Simulation summary

With PBEsol + Boltzmann transport with electron-phonon scattering, we obtain for Li2AuGe in F-43m (remark: the same calculation in r2SCAN missed its lab check on Hall coefficients for a constant mean free path) an ordinary low-field Hall coefficient RH at 295 K (negative for electrons) of 1.86 ×10⁻¹⁰ m³/C and a 295 K carrier Hall mobility (phonon scattering only) of 16 cm2/V·s.

With HSE06 + Boltzmann transport with a constant mean free path, we obtain for Ga2NiCa in Cmcm, orthorhombic (at the r2SCAN equilibrium geometry, lattice constants ordered a < c < b) (remark: the same calculation in r2SCAN missed its lab check) an ordinary low-field Hall coefficient RH for B ∥ a at 295 K (negative for electrons) of -0.333 ×10⁻¹⁰ m³/C, an ordinary RH at 295 K (H ∥ b, low-field limit, negative if electron-like) of 2.83 ×10⁻¹⁰ m³/C, a low-field ordinary Hall coeff. (295 K, B ∥ c, n-type negative) of -1.05 ×10⁻¹⁰ m³/C and a 295 K ordinary Hall coeff. (low field, avg. over directions, − for electrons, + for holes) of 0.479 ×10⁻¹⁰ m³/C.

Calculations on Ga2Y in P6/mmm, hexagonal (r2SCAN lattice parameters and atomic positions) with HSE06 + Boltzmann transport with a constant mean free path (remark: the same calculation in r2SCAN missed its lab check; the lattice has imaginary phonons at 295 K in one or more functionals) yield an ordinary low-field Hall coefficient RH for B ∥ a at 295 K (negative for electrons) of 0.400 ×10⁻¹⁰ m³/C, a low-field ordinary Hall coeff. (295 K, B ∥ c, n-type negative) of 1.41 ×10⁻¹⁰ m³/C and a 295 K ordinary Hall coeff. (low field, avg. over directions, − for electrons, + for holes) of 0.738 ×10⁻¹⁰ m³/C.

With LAK + Boltzmann transport with a constant mean free path, we obtain for Ga2Zr in Cmmm, orthorhombic (at the r2SCAN equilibrium geometry, lattice constants ordered a < c < b) (remark: the same calculation in r2SCAN missed its lab check; a component's sign depends on the scattering that is assumed) an ordinary low-field Hall coefficient RH for B ∥ a at 295 K (negative for electrons) of 1.95 ×10⁻¹⁰ m³/C, an ordinary RH at 295 K (H ∥ b, low-field limit, negative if electron-like) of 6.99 ×10⁻¹⁰ m³/C, a low-field ordinary Hall coeff. (295 K, B ∥ c, n-type negative) of 3.85 ×10⁻¹⁰ m³/C and a 295 K ordinary Hall coeff. (low field, avg. over directions, − for electrons, + for holes) of 4.26 ×10⁻¹⁰ m³/C.